Q: What does PBE give for rhombohedral Al5P3N2 (R3m, No. 160)?
A: The formation energy is -0.61 eV/atom.

Q: What does SevenNet-l3i5 (machine-learned potential) give for Ru2Ir (Immm)?
A: The volume is 14.1 Å³/atom.

Task: estimate the PBE result for rhombohedral RuMnO3 (R3c, No. 161).
Answer: net magnetic moment 0.60 μB/atom

Q: What does PET-OMat-S (machine-learned potential) give for trigonal Sn2AuPd (P-3m1, No. 164)?
A: The formation energy is -0.36 eV/atom.

Q: What does PBEsol give for cubic Si3C5 (P-43m, No. 215)?
A: The volume is 9.2 Å³/atom.

Task: estimate the Tersoff (force field) result for orthorhombic GeSi2 (Imm2, No. 44) (+0.8% biaxial strain in the (001) plane).
Answer: volume 21.0 Å³/atom

Q: What does PBE+D4 give for orthorhombic AlCaNaAs2 (Pmmm, No. 47) (remark: doubtful: the k-mesh, or the interpolation on it, may be too coarse)?
A: The density of states within about 0.2 eV of the Fermi level is 0.482 states/eV per atom.

Q: What does PET-OMAD-S (machine-learned potential) give for orthorhombic Ga3PAs2 (Imm2, No. 44)?
A: The volume is 21.8 Å³/atom.

Task: estimate the LDA result for cubic FeCo3 (Pm-3m, No. 221).
Answer: net magnetic moment 1.53 μB/atom

Q: What does GFN1-xTB (tight binding) give for trigonal GaB5N4P2 (P3m1, No. 156)?
A: The calculated band gap is 0.00 eV.

Task: estimate the LDA result for monoclinic ZnCdMg4O6 (P2/m, No. 10).
Answer: hole mass (harmonic mean over directions) 1.038 m_e

Task: estimate the PBEsol result for rhombohedral ZnMgTe2 (R3m, No. 160).
Answer: formation energy -0.59 eV/atom

Task: estimate the PBEsol result for orthorhombic Cu3AsS4 (Pmn2_1, No. 31) (-0.75% biaxial strain in the (001) plane).
Answer: longest distance from Cu to its first shell of neighbours 2.270 Å and strain normal to the (001) plane 0.457 %

Q: What does PET-OMAD-S (machine-learned potential) give for hexagonal LuS (P6_3/mmc, No. 194)?
A: The energy relative to the rocksalt structure is -16.79 meV/atom.

Task: estimate the PBE result for orthorhombic TaTiO4 (Pnc2, No. 30) (on the lattice of ScTaO4).
Answer: density of states within about 0.4 eV of the Fermi level 0.481 states/eV per atom, spin polarisation near the Fermi level 74.88 % and largest spin moment on one atom 0.727 μB

Task: estimate the PBE result for rhombohedral AlSc3InN5 (R3m, No. 160).
Answer: formation energy -1.25 eV/atom

Q: What does PBEsol give for monoclinic CdLi3Na3Br8 (C2/m, No. 12) (+0.75% biaxial strain in the (100) plane)?
A: The longest distance from Li to its first shell of neighbours is 2.872 Å and the strain normal to the (100) plane is -0.515 %.

Q: What does PBEsol give for orthorhombic Pd2Pt2Fe3Mn (Pmmm, No. 47) (+2.4% uniaxial strain along [100], other dimensions held)?
A: The net magnetic moment is 1.69 μB/atom.

Q: What does PBEsol give for tetragonal NbTaC2 (P4/mmm, No. 123)?
A: The density of states within about 0.2 eV of the Fermi level is 0.337 states/eV per atom and the mean Fermi velocity is 8.498 10⁵ m/s.

Q: What does revTPSS give for rhombohedral GaIn3S6 (R3, No. 146) (-1.5% biaxial strain in the (0001) plane)?
A: The mean electron effective mass is 0.09 m_e.

Q: What does SCAN give for orthorhombic RhTe2 (Pnnm, No. 58)?
A: The density of states within about 0.2 eV of the Fermi level is 0.701 states/eV per atom.

Q: What does PET-OMat-S+D3(BJ) (machine-learned potential) give for monoclinic AlInYN3 (C2/m, No. 12)?
A: The bulk modulus is 183 GPa.

Q: What does PBEsol give for monoclinic Bi2Sn6AuPd (C2, No. 5) (on the lattice of NiAuSn6Bi2)?
A: The mean distance to the nearest neighbour is 2.801 Å and the mean distance from the Pd site to its 8 nearest neighbours is 2.809 Å.

Task: estimate the PET-OMat-S (machine-learned potential) result for rhombohedral Ga7P2As5 (R3m, No. 160).
Answer: lowest optical phonon at the zone centre (negative if imaginary) 34.56 cm⁻¹

Q: What does PBE give for rhombohedral In2Zn2CdO6 (R3m, No. 160) (+1.6% biaxial strain in the (11-20) plane)?
A: The hole mass (harmonic mean over directions) is 0.847 m_e.

Q: What does LDA give for hcp Sn (at 4.5 GPa)?
A: The density of states within about 0.2 eV of the Fermi level is 0.494 states/eV per atom.

Q: What does PBE give for monoclinic Nb2TaCN2 (Cm, No. 8)?
A: The volume is 11.1 Å³/atom.

Task: estimate the r2SCAN result for rhombohedral HfMn3Cs2F12 (R-3m, No. 166).
Answer: net magnetic moment 0.28 μB/atom

Task: estimate the MS2 result for tetragonal Sn2Si3Ge5 (I-4m2, No. 119).
Answer: formation energy 0.09 eV/atom

Task: estimate the PW91 result for α-Si3N4 (P31c, No. 159) (-1.5% uniaxial strain along [0001], other dimensions held).
Answer: hole mass (harmonic mean over directions) 1.317 m_e

Q: What does SevenNet-0 (machine-learned potential) give for TiV3O8 (P2/m) (-0.5% biaxial strain in the (001) plane)?
A: The energy relative to the unstrained cell is 0.350 meV/atom and the mean in-plane stress, positive in tension is -1.044 GPa.

Task: estimate the LAK result for orthorhombic NbZrSi4 (Amm2, No. 38) (remark: doubtful: it includes the strain energy of another functional's geometry).
Answer: formation energy -0.40 eV/atom